First-principles data

PBEsol predicts that monoclinic CsTaAs2O8 (space group C2/m, #12) has a static relative permittivity of 10.5.
PET-OMat-S (machine-learned potential) gives Mg2Cd2Hg4TeSe7 (space group I4mm) a Voigt–Reuss–Hill shear modulus of 21.63 GPa, a Hill-averaged Young's modulus of 56.75 GPa, a frequency of the highest optical mode at Γ in the computed cell of 235.5 cm⁻¹, a polycrystalline Poisson's ratio ν (Hill average) of 0.312, a longitudinal sound velocity vl (polycrystalline) of 3.250 km/s and an aggregate shear-wave velocity VS of 1.699 km/s.
PBEsol gives BaAg2SnS2Se2 (space group C2) (remark: doubtful: the gap is so narrow that the bands may be crossed or inverted) a computed band gap Eg of 0.09 eV.
HSE06 gives a V_In⁰ center (site 2 of 2) in orthorhombic Au12In3Bi (space group Amm2, #38) (32-atom cell, from the pure elements) (remark: doubtful: it includes the strain energy of another functional's geometry) a defect formation enthalpy ΔHf of 1.45 eV.
HSE06 predicts that a (100) film of MnNi4Ge (about 11 Å thick (on the ordered crystal's own axes), with Pd for the outermost Ni) has an electronic DOS in a window of about ±0.2 eV centered on the Fermi energy of 0.217 states/eV per atom, a spin polarisation near the Fermi level of -2.59 % and a largest single-site spin moment (m_max) of 4.043 μ_B.
HSE12s gives an O_N center (next to 6 W) in trigonal V2W3C2N3 (space group P3m1, #156) (1 in 12) an electronic DOS in a window of about ±0.4 eV centered on the Fermi energy of 0.233 states/eV per atom.
rSCAN predicts that rhombohedral ScInMnMoO6 (space group R3, #146) has a net magnetization of 0.70 μ_B/atom.
HSE06 predicts that cubic BaPdSn(001) (space group P2_13, #198) (14.2 Å film) (remark: doubtful: it includes the strain energy of another functional's geometry) has a surface energy γ of 0.76 J/m2.